First-principles data

Calculations on substitutional La at the Zr site in an amorphous ZrO₂ stack between TiN(001) electrodes with 5.2 extra O/nm² (in amorphous ZrO₂, 8.9 Å from the outermost electrode layer at interface 1, site with 6 O nearest neighbours, areal density 8.6×10¹³ cm⁻²) with LAK (remark: one site in one model; includes a wider rearrangement of the stack; not checked against measurements) yield a ΔE_f at the electrode Fermi energy (reference states: dhcp-La, hcp-Zr) of 0.66 eV.